DFT results

compound; space group; system; functional; result
Ba2Pd; I4/mmm; on the lattice of Sr2Pd; r²SCAN; wavenumber of the lowest-lying optical phonon at the Brillouin zone centre (negative if imaginary) 39.06 cm^-1
InAl3P3Bi; P3m1; at 3 GPa; r²SCAN; wavenumber of the lowest-lying optical phonon at the Brillouin zone centre (negative if imaginary) 37.46 cm^-1
MoRh; P2/m, No. 10; on the lattice of NbRh; GGA-PBEsol; wavenumber of the lowest-lying optical phonon at the Brillouin zone centre (negative if imaginary) 100.4 cm^-1
Cd3Zn3S2Se4; P3m1; -; r²SCAN; wavenumber of the lowest-lying optical phonon at the Brillouin zone centre (negative if imaginary) 24.53 cm^-1
CuGaW2O6; R3; +1.6% biaxial strain in the (0001) plane, other dimensions held; GGA-PBEsol; wavenumber of the lowest-lying optical phonon at the Brillouin zone centre (negative if imaginary) -192.9 cm^-1
Rb₂LiIrCl₆; I4/m, No. 87; -; GGA-PBEsol; "wavenumber of the lowest-lying optical phonon at the Brillouin zone centre (negative if imaginary) 17.85 cm^-1; mean clamped-ion dielectric constant 3.541; direction-averaged n(0) 1.882"
CrB-type ScSi; -; -2% uniaxial strain along [010]; HSE06; wavenumber of the lowest-lying optical phonon at the Brillouin zone centre (negative if imaginary) 197.9 cm^-1
RuPt₂Al₄; R3̄m, No. 166; +2% uniaxial strain along [0001], other dimensions held; PET-OMAD-S (machine-learned potential); wavenumber of the lowest-lying optical phonon at the Brillouin zone centre (negative if imaginary) 94.16 cm^-1
CoB; Pnma, No. 62; +1.6% biaxial strain in the (001) plane; r²SCAN; wavenumber of the lowest-lying optical phonon at the Brillouin zone centre (negative if imaginary) 185.6 cm^-1
K₂MgH₄; I4/mmm, No. 139; -; PET-OMat-S+D3(BJ) (machine-learned potential); wavenumber of the lowest-lying optical phonon at the Brillouin zone centre (negative if imaginary) 118.2 cm^-1
Au₃InSnBi; R3, No. 146; +1.8% shear strain between [11-20] and [1-100]; PET-OMAD-S (machine-learned potential); wavenumber of the lowest-lying optical phonon at the Brillouin zone centre (negative if imaginary) 30.51 cm^-1
Rb2MgGeTe4; I-42m; -0.8% biaxial strain in the (100) plane; r²SCAN; wavenumber of the lowest-lying optical phonon at the Brillouin zone centre (negative if imaginary) 47.72 cm^-1
KN3; P4/mmm; -; PET-MAD-S 1.6 (machine-learned potential); wavenumber of the lowest-lying optical phonon at the Brillouin zone centre (negative if imaginary) 97.86 cm^-1
Ga₅AlN₄As₂; P3m1, No. 156; on the lattice of Ga5AlN4P2; GGA-PBEsol; wavenumber of the lowest-lying optical phonon at the Brillouin zone centre (negative if imaginary) 31.16 cm^-1
NaLaIn2Cl6; R3; -; r²SCAN; "wavenumber of the lowest-lying optical phonon at the Brillouin zone centre (negative if imaginary) 30.84 cm^-1; mean clamped-ion dielectric constant 3.259; direction-averaged n(0) 1.805; extraordinary minus ordinary refractive index -0.013"
GaAlP₂; R3̄m, No. 166; +3% biaxial strain in the (0001) plane; GGA-PBEsol; wavenumber of the lowest-lying optical phonon at the Brillouin zone centre (negative if imaginary) 58.42 cm^-1
Y₂Ga; I4/mmm, No. 139; -; HSE06; wavenumber of the lowest-lying optical phonon at the Brillouin zone centre (negative if imaginary) 101.8 cm^-1
LiScPb2O6; R3; +1.6% uniaxial strain along [11-20], other dimensions held; GGA-PBEsol; wavenumber of the lowest-lying optical phonon at the Brillouin zone centre (negative if imaginary) 116.3 cm^-1
Si₅C; P3m1, No. 156; at 4 GPa; MEAM (force field); wavenumber of the lowest-lying optical phonon at the Brillouin zone centre (negative if imaginary) 147.7 cm^-1
SrCaPCl; P3m1, No. 156; -; LDA; wavenumber of the lowest-lying optical phonon at the Brillouin zone centre (negative if imaginary) 110.4 cm^-1
Zr₃S₄Te₂; P3̄m1, No. 164; at 6 GPa; LDA; wavenumber of the lowest-lying optical phonon at the Brillouin zone centre (negative if imaginary) 35.25 cm^-1
Hf2Ge; I4/mcm; +4.5% shear strain between [001] and [110]; GGA-PBEsol; wavenumber of the lowest-lying optical phonon at the Brillouin zone centre (negative if imaginary) 92.92 cm^-1
BaCa₃Zn₂; P4mm, No. 99; on the lattice of BaSr3Zn2; GGA-PBEsol; wavenumber of the lowest-lying optical phonon at the Brillouin zone centre (negative if imaginary) 34.20 cm^-1
Sn₄SSe₂Te; Cmmm, No. 65; -; GGA-PBEsol; wavenumber of the lowest-lying optical phonon at the Brillouin zone centre (negative if imaginary) 24.52 cm^-1